When a complex of a Cl dopant on a Te site and a P dopant on a Te site in CdTe (cadmium(II) telluride) (Cs geometry, charge q = 0) is calculated with RPBE at r2SCAN's lattice, the average P–Cd bond length (4 bonds of the defect P, 64-site supercell, single k-point) is 2.510 Å and the average Cl–Cd bond length (3 bonds of the defect Cl, 64-site supercell, single k-point) is 2.817 Å.